First-principles data

KOsOBr4 (C2/m)
functional: r2SCAN+D3(BJ)
enthalpy of formation: -1.07 eV per atom

InTaO4 (C2)
functional: MACE-MPA-0 (machine-learned potential)
enthalpy of formation: -2.48 eV per atom

Y2Zr2Se3S3 (Pm)
functional: MACE-MPA-0 (machine-learned potential)
enthalpy of formation: -1.63 eV per atom

Hf2Co3Zn (P-3m1)
functional: PBEsol
enthalpy of formation: -0.37 eV per atom

LiCdCl3 (C2/m)
functional: optB88-vdW
enthalpy of formation: -1.57 eV per atom

NiGe4 (P3121)
functional: LDA
remark: doubtful: it includes the strain energy of another functional's geometry
enthalpy of formation: -0.03 eV per atom

Li2Al2GeO6 (C2/m)
functional: r2SCAN
remark: doubtful: it includes the strain energy of another functional's geometry
enthalpy of formation: -2.69 eV per atom

V2PdLi (P4/mmm)
functional: PBEsol
enthalpy of formation: 0.08 eV per atom

Mn2Co2Pd2GaAl (P-4m2)
functional: PET-OMat-S (machine-learned potential)
enthalpy of formation: -0.37 eV per atom

CaC2-III (C2/m)
functional: PBEsol+D3
remark: doubtful: it includes the strain energy of another functional's geometry
enthalpy of formation: 0.07 eV per atom
lab value: CaC2 (α): formation enthalpy -62.8 kJ/mol (298 K)

Ag3AlS4 (Pc)
functional: r2SCAN
enthalpy of formation: -0.39 eV per atom

Co6NiSn2Si2 (P3m1)
functional: r2SCAN
enthalpy of formation: -0.07 eV per atom

InSbSTe2 (Cm)
functional: SCAN
remark: doubtful: it includes the strain energy of another functional's geometry
enthalpy of formation: -0.01 eV per atom

Tl2AsBi (I-42d)
functional: r2SCAN
enthalpy of formation: 0.12 eV per atom

Lu3NiGa2Zn3 (P-62m)
functional: r2SCAN
enthalpy of formation: -0.55 eV per atom

Sc4TiCd5 (P4/mmm)
functional: MACE-MPA-0 (machine-learned potential)
enthalpy of formation: -0.21 eV per atom